Crystal  Symmetry  Functional  Remark  Density ρ [g/cm^3]  experiment
Ba<sub>3</sub>Sn<sub>4</sub>P<sub>6</sub>  No. 11  r2SCAN+rVV10  -  4.76  -
La2Ti2O5S2  I4/mmm  r2SCAN  -  4.83  -
Lu<sub>4</sub>B<sub>3</sub>C<sub>4</sub>  No. 2  r2SCAN  -  9.40  -
MnSbO<sub>4</sub>  No. 109  r2SCAN+U  -  6.08  -
Sr<sub>8</sub>NiZn<sub>2</sub>  No. 12  r2SCAN+rVV10  -  3.12  -
β-silver orthovanadate  -  r2SCAN  -  6.00  -
BaAg<sub>2</sub>AsS<sub>4</sub>  No. 23  r2SCAN+rVV10  elastically unstable  4.83  -
HfZn<sub>3</sub>  No. 194  r2SCAN  elastically unstable  9.94  -
Ba<sub>4</sub>Sr<sub>5</sub>  No. 139  r2SCAN  -  2.95  -
Ni<sub>3</sub>Cu  No. 65  r2SCAN  -  9.21  -
Cr2MnFe  Pmmm  r2SCAN  -  7.21  -
Fe<sub>14</sub>GaSi  No. 123  r2SCAN  elastically unstable  7.63  -
Sr<sub>2</sub>CrMoO<sub>6</sub>  No. 14  r2SCAN+U  -  5.77  -
CaFeSiO<sub>5</sub>  No. 15  r2SCAN+U  elastically unstable  3.81  -
hcp tin  -  r2SCAN  -  7.30  Sn (white tin, I41/amd): density 7.3 g/cm³ (293 K)
LiScAs2O7  C2  r2SCAN  -  3.80  -
Hf<sub>2</sub>Co<sub>3</sub>Si<sub>4</sub>  No. 60  r2SCAN  -  9.17  -
Ag<sub>6</sub>Au  No. 166  r2SCAN  elastically unstable  11.5  -
NH4ScAs2O7  P21/c  r2SCAN  -  3.03  -
Ca<sub>2</sub>La<sub>2</sub>Mg<sub>3</sub>  No. 65  r2SCAN  -  2.99  -
CaRh<sub>2</sub>Sb<sub>2</sub>  No. 129  r2SCAN  -  7.63  -
MnBAsO  Pmc21  r2SCAN  -  4.40  -
CrAu<sub>6</sub>Al<sub>2</sub>  No. 69  r2SCAN  -  14.4  -
α-CsReO4  I41/amd  r2SCAN  -  4.94  CsReO4 (orthorhombic H0_4, Pnma): density 4.99 g/cm³
BaAgAlSn<sub>2</sub>  No. 119  r2SCAN  -  6.24  -
Fe<sub>3</sub>Ni<sub>2</sub>  No. 166  r2SCAN  -  8.29  -
Ba<sub>2</sub>Ta<sub>2</sub>S<sub>7</sub>  No. 12  r2SCAN+rVV10  -  4.05  -
Ag2InF5  Cmcm  r2SCAN  -  5.11  -
CaAgRhF<sub>6</sub>  No. 102  r2SCAN  -  4.52  -
Ca<sub>2</sub>IrO<sub>4</sub>  No. 65  r2SCAN  -  5.58  -
Cu<sub>2</sub>P<sub>3</sub>O<sub>9</sub>  No. 63  r2SCAN  -  3.50  -
ZnScInTe<sub>3</sub>  No. 62  r2SCAN+rVV10  -  5.85  -